Simulation summary

| formula | symmetry | system | functional | remark | core-level Sr 3d binding-energy shift (relative to Sr on Hf's site at charge -2) [eV] |
|---|---|---|---|---|---|
| HfZrO4 | Pc | C on O's site next to Sr on Hf's site, polar orthorhombic phase, Hf and Zr in alternate (001) planes, charge -2, on the O site with 2 Hf at 2.12 to 2.24 Å and 2 Zr at 2.15 to 2.26 Å, atom: Sr with 7 O at 2.32 to 2.89 Å and 1 C at 2.54 Å, part of the defect | PBEsol ΔSCF on r2SCAN geometries | such values missed their lab check, which had only other elements | 0.20 |